According to PBE, a neutral vacant rhodium site in tetragonal rhodium dioxide (RhO₂) in P4₂/mnm (24-atom supercell) has a density of states within about 0.4 eV of the Fermi energy of 0.710 states/eV per atom.
According to PW91, a silver atom occupying a platinum lattice site in Cu3Au-type PtNi₃ (substituted fraction x = 1/8) has a density of states within about 0.4 eV of the Fermi energy of 1.476 states/eV per atom, a spin polarization ratio near the Fermi energy of -60.57 %, a net spin magnetization integrated over the cell of 19.01 μB and a maximum site-projected spin moment of 0.702 μB.
At the PBEsol level, orthorhombic Ca₂Cu₃O₅ in Immm (remark: doubtful) shows a density of states within about 0.4 eV of the Fermi energy of 0.412 states/eV per atom.
According to PBE, tetragonal SrLaCuO₄ in I4mm has a density of states within about 0.4 eV of the Fermi energy of 0.248 states/eV per atom.
According to r2SCAN, monoclinic MnFe₂Co in P2/m has a density of states within about 0.4 eV of the Fermi energy of 0.633 states/eV per atom, a spin polarization ratio near the Fermi energy of -31.31 % and a maximum site-projected spin moment of 3.217 μB.
At the MS2 level, an aluminum atom occupying a silicon lattice site (site 3 of 4) in rhombohedral ordered Si₀.₅Ge₀.₁₂₅Sn₀.₃₇₅ in R3m (doped with 6.25% aluminum) shows a density of states within about 0.4 eV of the Fermi energy of 0.102 states/eV per atom.
According to r2SCAN, MgZn2-type YRe₂ has a density of states within about 0.4 eV of the Fermi energy of 0.685 states/eV per atom.
At the PBE level, monoclinic IrRu in C2/m shows a density of states within about 0.4 eV of the Fermi energy of 0.912 states/eV per atom.
At the PBE level, trigonal TaNbCN in P3m1 shows a density of states within about 0.4 eV of the Fermi energy of 0.381 states/eV per atom.
According to r2SCAN, a bismuth atom occupying a cadmium lattice site in cubic Na₂CdPb in F4̄3m (substituted fraction x = 1/8) has a density of states within about 0.4 eV of the Fermi energy of 0.215 states/eV per atom.
According to PBEsol, trigonal Ti₅ZrN₆ in P3̄m1 has a density of states within about 0.4 eV of the Fermi energy of 0.399 states/eV per atom.
According to PBEsol, a neutral vacant selenium site (next to 1 Ga) in a sheet of In₂GaSe₄ (28-atom supercell) has a density of states within about 0.4 eV of the Fermi energy of 0.210 states/eV per atom.